Computed values

Q: What does PBEsol give for a neutral cobalt antisite on the aluminum site ($\mathrm{Co_{Al}}$) (site 1 of 5) in Mo$_2$CoAl$_9$ (P1) (36 atoms per supercell, pure elements as reference)?
A: The formation energy is 0.19 eV.

Q: What does r2SCAN give for TiNbRu$_2$ (P4/mmm)?
A: The lattice constant a is 3.075 Å, the lattice constant c is 12.75 Å, the density is 9.445 g/cm³, the mean distance to the nearest neighbour is 2.683 Å and the shortest distance between two atoms is 2.647 Å.

Q: What does PBEsol give for a (0001) slab of Fe$_2$Al (approx. thickness: 10 Å, orientation: {111} (parent cubic basis), substitution: Cr for outermost Fe)?
A: The mean distance to the nearest neighbour is 2.448 Å, the height between the outermost atoms is 9.558 Å and the distance from a replaced site to the nearest atom of the rest of the film is 2.507 Å.

Task: estimate the HSEsol result for substitutional molybdenum on the tin site ($\mathrm{Mo_{Sn}}$) in Cu$_3$Sn (P6$_3$/mmc) (1-in-6 replacement).
Answer: density of states within about 0.4 eV of the Fermi level 0.278 states/eV per atom

Q: What does PBEsol give for a neutral H interstitial in In5Al2N2P5 (Imm2) (28-atom cell)?
A: The calculated gap between filled and empty levels is 0.000 eV.

Q: What does PET-OMAD-S (machine-learned potential) give for SrPt2SnAs (P21/m)?
A: The formation energy is -0.77 eV per atom.

Q: What does PBEsol give for a neutral copper antisite on the cobalt site ($\mathrm{Cu_{Co}}$) in CoNi$_3$Cu$_4$ (P$\bar{4}$m2) (32 atoms per supercell, pure elements as reference)?
A: The formation energy is -0.48 eV.

Q: What does PBEsol give for the (001) surface of TaPt2 (Immm) (12.7 Å film)?
A: The work function is 5.32 eV.

Q: What does PBEsol give for substitutional nickel on the platinum site ($\mathrm{Ni_{Pt}}$) in ScHfPt (Pnma) (1-in-8 replacement)?
A: The substitution energy is 1.66 eV.

Task: estimate the r2SCAN+SOC result for Cu substituting for Ag in SrAg2GaGe (I4mm) (1 in 10).
Answer: density of states within about 0.4 eV of the Fermi level 0.379 states/eV per atom

Q: What does r2SCAN give for the WMo$_4$Si$_3$(101) surface (I4/mcm) (film thickness 6.6 Å)?
A: The density of states within about 0.2 eV of the Fermi level is 0.759 states/eV per atom.

Task: estimate the r2SCAN-L result for substitutional germanium on the silicon site ($\mathrm{Ge_{Si}}$) in linzhiite (iron disilicide) (1-in-16 replacement) (remark: doubtful: it includes the strain energy of another functional's geometry).
Answer: substitution energy 0.65 eV

Q: What does PBEsol+SOC give for substitutional arsenic on the oxygen site ($\mathrm{As_{O}}$) (site 2 of 3) in alpha-zinc sulphate (doped with 6.25% arsenic)?
A: The net spin moment of the cell is 0.998 μB, the largest spin moment on one atom is 0.384 μB and the largest orbital moment on one atom, in size is 0.004 μB.

Q: What does LDA give for the (010) surface of Cs2AgVS4 (Fddd) (13.9 Å film)?
A: The electron affinity is 3.59 eV.

Task: estimate the HISS result for the Ga$_4$BAs$_4$Sb(11$\bar{2}$0) surface (R3m) (film thickness 5.9 Å).
Answer: ionization potential 5.29 eV

Q: What does DD-r2SCANH give for substitutional nitrogen on the oxygen site ($\mathrm{N_{O}}$) in hexalithium uranate (Li$_6$UO$_6$) (R$\bar{3}$m) (1-in-24 replacement)?
A: The calculated gap between filled and empty levels is 3.901 eV, the net spin moment of the cell is 1 μB and the largest spin moment on one atom is 0.497 μB.